Calculated properties

Crystal & Space group & System & Theory & Result \\
\hline
InTe & Fm-3m & In 3d core level, reference: indium, in space group 139 & r2SCAN & core-electron binding energy (CEBE) measured from the Fermi level 444.16 eV; binding energy shift ΔEB 0.26 eV; initial-state shift 0.19 eV; final-state contribution to the core-level shift 0.08 eV \\
NbReSi & P-62m, #189 & inner-shell 4f electrons of Re atoms, reference: rhenium, in space group 194 & r2SCAN & core-electron binding energy (CEBE) measured from the Fermi level 40.99 eV; binding energy shift ΔEB 0.53 eV; initial-state shift 0.55 eV; final-state contribution to the core-level shift -0.01 eV \\
chalcopyrite CuInSe2 & I-42d, #122 & inner-shell 3d electrons of In atoms, reference: indium, in space group 139 & r2SCAN & core-electron binding energy (CEBE) measured from the Fermi level 444.64 eV; binding energy shift ΔEB 0.74 eV; initial-state shift 0.32 eV; final-state contribution to the core-level shift 0.42 eV \\
D019 Ti3In & P63/mmc & Ti 2p core level, reference: titanium, in space group 194 & r2SCAN & core-electron binding energy (CEBE) measured from the Fermi level 453.57 eV; binding energy shift ΔEB -0.23 eV; initial-state shift -0.14 eV; final-state contribution to the core-level shift -0.08 eV \\
L12 CuAu3 & - & inner-shell 4f electrons of Au atoms, reference: gold, in space group 225 & r2SCAN & core-electron binding energy (CEBE) measured from the Fermi level 84.10 eV; binding energy shift ΔEB 0.10 eV; initial-state shift 0.13 eV; final-state contribution to the core-level shift -0.03 eV \\
L10 PtHg & - & inner-shell 4f electrons of Hg atoms, reference: mercury, in space group 166 & r2SCAN & core-electron binding energy (CEBE) measured from the Fermi level 99.96 eV; binding energy shift ΔEB 0.06 eV; initial-state shift 0.11 eV; final-state contribution to the core-level shift -0.04 eV \\
SrCa2Sn9 & P4/mmm, #123 & inner-shell 3d electrons of Sr atoms, reference: strontium, in space group 225 & r2SCAN & core-electron binding energy (CEBE) measured from the Fermi level 132.90 eV; binding energy shift ΔEB -1.30 eV; initial-state shift -1.40 eV; final-state contribution to the core-level shift 0.10 eV \\
skutterudite PrRu4Sb12 & - & inner-shell 3d5/2 electrons of Ru atoms & HSE06 & core-electron binding energy (CEBE) measured from the Fermi level 277.16 eV \\
RuSn2 & I4/mcm, #140 & inner-shell 3d5/2 electrons of Sn atoms & HSE06 & core-electron binding energy (CEBE) measured from the Fermi level 482.18 eV \\
YRh2Si2 & I4/mmm, #139 & inner-shell 3d5/2 electrons of Y atoms & HSE06 & core-electron binding energy (CEBE) measured from the Fermi level 155.15 eV \\
Ti3Se4 & P63/m, #176 & inner-shell 3d electrons of Se atoms, reference: 2H-NbSe2, in space group 194 & r2SCAN & core-electron binding energy (CEBE) measured from the Fermi level 54.16 eV; binding energy shift ΔEB 1.06 eV; initial-state shift 0.84 eV; final-state contribution to the core-level shift 0.22 eV \\
Pa2Ni3ZnGe4 & P-4m2, #115 & inner-shell 2p electrons of Zn atoms, reference: zinc, in space group 194 & r2SCAN & core-electron binding energy (CEBE) measured from the Fermi level 1022.00 eV; binding energy shift ΔEB 0.20 eV; initial-state shift 0.31 eV; final-state contribution to the core-level shift -0.11 eV \\
L12 Fe3Ga & Pm-3m, #221 & inner-shell 2p electrons of Ga atoms, reference: gallium, in space group 64 & r2SCAN & core-electron binding energy (CEBE) measured from the Fermi level 1116.05 eV; binding energy shift ΔEB -0.35 eV; initial-state shift -0.38 eV; final-state contribution to the core-level shift 0.03 eV \\
epsilon-Ag3Sn & Pmmn, #59 & inner-shell 3d electrons of Sn atoms, reference: white tin, in space group 141 & r2SCAN & core-electron binding energy (CEBE) measured from the Fermi level 484.99 eV; binding energy shift ΔEB 0.09 eV; initial-state shift 0.10 eV; final-state contribution to the core-level shift -0.02 eV \\
Sr6CaMg5 & Cmmm, #65 & inner-shell 2p electrons of Mg atoms, reference: magnesium, in space group 194 & r2SCAN & core-electron binding energy (CEBE) measured from the Fermi level 49.24 eV; binding energy shift ΔEB -0.26 eV; initial-state shift -0.05 eV; final-state contribution to the core-level shift -0.21 eV \\
ScB12 & Fm-3m, #225 & inner-shell 2p3/2 electrons of Sc atoms & HSE06 & core-electron binding energy (CEBE) measured from the Fermi level 398.97 eV \\
hexagonal Sb2Te & - & inner-shell 3d electrons of Te atoms, reference: NiTe2, in space group 164 & r2SCAN & core-electron binding energy (CEBE) measured from the Fermi level 572.94 eV; binding energy shift ΔEB 0.32 eV; initial-state shift 0.05 eV; final-state contribution to the core-level shift 0.27 eV \\
HfTi3N4 & Pm-3m & N 1s core level, reference: TiN, in space group 225 & r2SCAN & core-electron binding energy (CEBE) measured from the Fermi level 397.29 eV; binding energy shift ΔEB 0.12 eV; initial-state shift 0.04 eV; final-state contribution to the core-level shift 0.08 eV \\
Y2IrPtSi4 & Amm2, #38 & inner-shell 2p electrons of Si atoms, reference: silicon, in space group 227 & r2SCAN & core-electron binding energy (CEBE) measured from the Fermi level 99.07 eV; binding energy shift ΔEB 0.28 eV; initial-state shift 0.64 eV; final-state contribution to the core-level shift -0.36 eV \\
GdRh2Si2 & I4/mmm & Rh 3d core level, reference: rhodium, in space group 225 & r2SCAN & core-electron binding energy (CEBE) measured from the Fermi level 307.67 eV; binding energy shift ΔEB 0.47 eV; initial-state shift 0.06 eV; final-state contribution to the core-level shift 0.40 eV \\
Hf3Cu4Si2 & P-62m, #189 & inner-shell 2p electrons of Si atoms, reference: silicon, in space group 227 & r2SCAN & core-electron binding energy (CEBE) measured from the Fermi level 98.42 eV; binding energy shift ΔEB -0.37 eV; initial-state shift -0.12 eV; final-state contribution to the core-level shift -0.25 eV \\
CaMgRhIn3 & Pmma & Rh 3d core level, reference: rhodium, in space group 225 & r2SCAN & core-electron binding energy (CEBE) measured from the Fermi level 306.49 eV; binding energy shift ΔEB -0.71 eV; initial-state shift -1.13 eV; final-state contribution to the core-level shift 0.42 eV \\
HfTa5C5 & C2/m, #12 & inner-shell 4f electrons of Ta atoms, reference: tantalum, in space group 229 & r2SCAN & core-electron binding energy (CEBE) measured from the Fermi level 23.13 eV; binding energy shift ΔEB 1.53 eV; initial-state shift 1.36 eV; final-state contribution to the core-level shift 0.17 eV \\
Zr2Si & I4/mcm, #140 & inner-shell 3d5/2 electrons of Zr atoms & HSE06 & core-electron binding energy (CEBE) measured from the Fermi level 177.57 eV \\
Ta2Se & P4/nmm & Ta 4f core level, reference: tantalum, in space group 229 & r2SCAN & core-electron binding energy (CEBE) measured from the Fermi level 22.66 eV; binding energy shift ΔEB 1.06 eV; initial-state shift 1.04 eV; final-state contribution to the core-level shift 0.01 eV \\
rutile-type RuO2 & - & inner-shell 3d electrons of Ru atoms, reference: ruthenium, in space group 194 & r2SCAN & core-electron binding energy (CEBE) measured from the Fermi level 280.63 eV; binding energy shift ΔEB 0.63 eV; initial-state shift 0.70 eV; final-state contribution to the core-level shift -0.07 eV \\
lautite (CuAsS) & - & inner-shell 3d electrons of As atoms, reference: arsenic, in space group 166 & r2SCAN & core-electron binding energy (CEBE) measured from the Fermi level 42.08 eV; binding energy shift ΔEB 0.38 eV; initial-state shift 0.48 eV; final-state contribution to the core-level shift -0.10 eV \\
Sr2Zn17 & R-3m, #166 & inner-shell 3d5/2 electrons of Sr atoms & HSE06 & core-electron binding energy (CEBE) measured from the Fermi level 131.26 eV \\
PtAuTe3 & P21/m, #11 & inner-shell 4f electrons of Pt atoms, reference: platinum, in space group 225 & r2SCAN & core-electron binding energy (CEBE) measured from the Fermi level 72.42 eV; binding energy shift ΔEB 1.35 eV; initial-state shift 0.57 eV; final-state contribution to the core-level shift 0.78 eV \\
anti-CdI2-type Ti2O & P-3m1, #164 & inner-shell 1s electrons of O atoms, reference: IrO2, in space group 136 & r2SCAN & core-electron binding energy (CEBE) measured from the Fermi level 531.99 eV; binding energy shift ΔEB 1.99 eV; initial-state shift 1.42 eV; final-state contribution to the core-level shift 0.57 eV \\
NbO & Pm-3m, #221 & inner-shell 1s electrons of O atoms & HSE06 & core-electron binding energy (CEBE) measured from the Fermi level 531.14 eV \\
Ti2Rh & I4/mmm, #139 & inner-shell 3d electrons of Rh atoms, reference: rhodium, in space group 225 & r2SCAN & core-electron binding energy (CEBE) measured from the Fermi level 307.59 eV; binding energy shift ΔEB 0.39 eV; initial-state shift 0.16 eV; final-state contribution to the core-level shift 0.24 eV \\